Calculated properties

When a near-interface N dangling bond with mixed back bonds (two Ga, one Al) for Si3N4 on polar-oriented Al0.25Ga0.75N (0.9 Å into the Al0.25Ga0.75N from interface 2, the N face, (000-1), of Al0.25Ga0.75N against Si3N4, total charge +1, reaction: N-H + H on an anion → bare N + H2) is calculated with DFT-HSE06 (remark: one path at one site in one model; a lower spin state wasn't relaxed; not checked against measurements), the forward activation energy is 5.95 eV.
We ran DFT-r2SCAN on a Si_3≡C• defect near the interface of SiO2 on the polar faces of 4H-SiC (0.8 Å into the 4H-SiC from interface 2, the C face, (000-1), of 4H-SiC against SiO2, total charge 0, reaction: C-H + HCl → C-Cl + H2) (remark: one path at one site in one model; an end point may not be fully relaxed; the reactants have a lower arrangement; not checked against measurements) and found that its forward activation energy is 5.87 eV.
When a near-interface Ga dangling bond backed by three As, Al2O3 on In0.5Ga0.5As(110) (1.2 Å into the In0.5Ga0.5As from interface 1, the upper (110) face of In0.5Ga0.5As against Al2O3, total charge 0, reaction: Ga• + H2 → Ga-H + H) is calculated with DFT-HSE06 (remark: one path at one site in one model; the released atom ends up bonded, not free; not checked against measurements), the forward activation energy is 0.69 eV.
When an O vacancy close to the interface of a HfO2/SiO2 gate stack on Si0.5Ge0.5(001) biaxially strained to match Si (1.1 Å into the amorphous SiO2 from interface 1, the upper (001) face of Si0.5Ge0.5 against SiO2, total charge 0, reaction: Si-Si + H2O → Si-OH + H-Si) is calculated with DFT-HSE06 (remark: one path at one site in one model; may include a change elsewhere in the stack; not checked against measurements), the forward activation energy is 0.46 eV, the barrier height for the reverse reaction is 2.74 eV and the ΔE = E_final − E_initial is -2.28 eV.
We ran DFT-HSE06 on an O dangling bond on a single Si near the SiO2/Si(001) interface (model 3) (5.3 Å into the amorphous SiO2 from interface 1, total charge 0, reaction: O-H + H′2 → O-H′ + HH′) (remark: one path at one site in one model; this method missed its lab check) and found that its forward activation energy is 2.81 eV.
When an O vacancy near the interface of orthorhombic HfO2(100) on amorphous SiO2 (0.6 Å into the amorphous SiO2 from interface 1, total charge +1, reaction: H in the O vacancy → the vacancy + H on a nearby anion) is calculated with DFT-r2SCAN (remark: one path at one site in one model; not checked against measurements), the forward activation energy is 2.39 eV, the barrier height for the reverse reaction is 0.44 eV and the ΔE = E_final − E_initial is 1.95 eV.
We ran r2SCAN+rVV10 on an unsaturated bond on a Si atom bonded to three other Si atoms, close to the interface of HfO2 on Si(001) (0.7 Å into the Si from interface 2, the lower (001) face of Si against HfO2, total charge 0, reaction: Si-H + H2O → Si-OH + H2) (remark: one path at one site in one model; an end point may not be fully relaxed; more than one step, with one saddle converged; not checked against measurements) and found that its forward activation energy is 0.74 eV.
We ran r2SCAN+rVV10 on an oxygen vacancy near the a-SiO2/β-Ga2O3(-201) interface (1.7 Å into the β-Ga2O3 from interface 1, total charge 0, reaction: the O vacancy + H2 → 2 H on its cations) (remark: one path at one site in one model; the start was held apart, and is no minimum; not checked against measurements) and found that its forward activation energy is 0.84 eV and its ΔE = E_final − E_initial is -1.11 eV.
We ran DFT-HSE06 on a Si dangling bond (backed by three Si, a centre of the Pb family) near the interface of SiO2 on Si0.75Ge0.25(110) strained to Si (0.9 Å into the Si0.75Ge0.25 from interface 1, total charge 0, reaction: Si-H → bare Si + H in a nearby bond) (remark: one path at one site in one model; this method missed its lab check) and found that its forward activation energy is 2.67 eV, its barrier height for the reverse reaction is 0.82 eV and its ΔE = E_final − E_initial is 1.85 eV.
We ran HISS on an S vacancy near the interface of amorphous HfO2 on single-layer MoS2 (1.5 Å into the monolayer MoS2 from interface 2, total charge +1, reaction: H in the S vacancy → the vacancy + H on a nearby anion) (remark: one path at one site in one model; not checked against measurements) and found that its forward activation energy is 1.76 eV.
We ran RPBE on trivalent Si center back-bonded to two Si atoms and one O atom near the Si(001)/HfSiO4 interface (0.6 Å into the Si from interface 2, the lower (001) face of Si against HfSiO4, total charge 0, reaction: Si-F + H2O → Si-OH + HF) (remark: one path at one site in one model; not checked against measurements) and found that its forward activation energy is 1.71 eV, its barrier height for the reverse reaction is 0.96 eV and its ΔE = E_final − E_initial is 0.76 eV.
We ran HISS on an O vacancy near the interface of amorphous SiO2 on monolayer MoS2 (8.0 Å into the amorphous SiO2 from interface 1, total charge 0, reaction: Si-Si + a free H atom → Si• + H-Si, or a bridge of H) (remark: one path at one site in one model; may include a change elsewhere in the stack; not checked against measurements) and found that its forward activation energy is 0.05 eV, its barrier height for the reverse reaction is 1.81 eV and its ΔE = E_final − E_initial is -1.75 eV.
When nitrogen vacancy near the interface of (0001)-oriented Al0.25Ga0.75N with Al2O3 (6.1 Å into the Al0.25Ga0.75N from interface 2, the N face, (000-1), of Al0.25Ga0.75N against Al2O3, total charge +1, reaction: the N vacancy + H2 → 2 H on its cations) is calculated with DFT-r2SCAN (remark: one path at one site in one model; the H2 is bound to the site; the start was held apart, and is no minimum; a doubtful saddle; no saddle lies above both ends; not checked against measurements), the forward activation energy is 0.00 eV.
When a regular Si-O bond near the interface of SiO2 on Si0.5Ge0.5(001) strained to Si (0.8 Å into the amorphous SiO2 from interface 1, total charge 0, reaction: among the atoms of Si-O + H2O, a step that breaks O-H and forms Si-O, Si-O and O-H) is calculated with RPBE (remark: one path at one site in one model; a more direct path may be much lower; not checked against measurements), the forward activation energy is 2.09 eV and the barrier height for the reverse reaction is 0.74 eV.
When V_O defect in the interface region of HfO2 on Ge(001) (0.4 Å into the amorphous HfO2 from interface 1, the upper (001) face of Ge against HfO2, total charge 0, reaction: the O vacancy + H2 → 2 H on its cations) is calculated with r2SCAN+rVV10 (remark: one path at one site in one model; the bonds that change differ from those named; not checked against measurements), the forward activation energy is 1.31 eV, the barrier height for the reverse reaction is 1.79 eV and the ΔE = E_final − E_initial is -0.47 eV.
When an unsaturated bond on a Ge atom bonded to three other Ge atoms, close to the interface of Al2O3 on Ge(001) (0.7 Å into the Ge from interface 1, the upper (001) face of Ge against Al2O3, total charge 0, reaction: Ge• + NH3 → Ge-NH2 + H) is calculated with HISS (remark: one path at one site in one model; the bonds that change differ from those named; the released atom ends up bonded, not free; a carrier stays in the bands, so the reacting atoms have another charge; not checked against measurements), the forward activation energy is 1.38 eV, the barrier height for the reverse reaction is 1.70 eV and the ΔE = E_final − E_initial is -0.33 eV.